formula, symmetry, case, functional, remark, highest zone-center phonon [cm⁻¹]
KInO₂, P6₃/mmc, -, r2SCAN+D3(BJ)-ATM, without LO-TO splitting, 520
SiSSe, Ima2, +2% biaxial strain in the (010) plane, PET-OMAD-S+D3(BJ) (machine-learned potential), doubtful: it relaxed to a cell whose proportions differ from the given one's by over 8%; without LO-TO splitting, 564
GaBNP, P3m1, -, PBEsol, without LO-TO splitting, 884
TaRh2B4, Immm, -1.5% uniaxial strain along [001], PBEsol, without LO-TO splitting, 782
Hf₃ZrO₈, P4̄m2, -2.25% biaxial strain in the (100) plane, r2SCAN, without LO-TO splitting, 693
PbZn₃Te₄, P4̄3m, -, r2SCAN, without LO-TO splitting, 156
Pb3SnS2Se2, Cmmm, at 4 GPa, LDA, without LO-TO splitting, 236
KGaO₂, P3̄m1, -, r2SCAN, without LO-TO splitting, 564
SrCa₃S₄, P4/mmm, -1.5% uniaxial strain along [110], HSE06, without LO-TO splitting, 288
CoCrO₃, R3̄, -, r2SCAN, "doubtful: the run may have ended in a false, metastable or unconverged electronic or spin state; without LO-TO splitting", 626
Hf2SbS, R3m, -, MACE-MPA-0 (machine-learned potential), without LO-TO splitting, 282
CsRbAuF6, Cm, +3% biaxial strain in the (010) plane, r2SCAN, without LO-TO splitting, 575